Computed values

Within rev-vdW-DF2, atomic phosphorus adsorbed on the silicon-terminated (011) surface of PtSi (axis convention b < a < c, θ(P) = 1.3 nm⁻², most favourable site) is found to have a vertical position of P above the clean surface's outermost atoms of 1.47 Å, a nearest P–Si separation of 2.30 Å, a nearest P–Pt separation of 2.65 Å and a Bader charge on P of -0.60 e. Within rev-vdW-DF2, the transition-state structure for P diffusing into TaSi2(10-12) (Si termination) (phosphorus coverage 1.0 nm⁻², connecting the most favorable sites on the surface and at most 2.15 Å beneath it) is found to have a vertical position of P above the clean surface's outermost atoms of -2.04 Å, a nearest P–Si separation of 2.26 Å, a nearest P–Ta separation of 2.35 Å and a Bader charge on P of -1.22 e.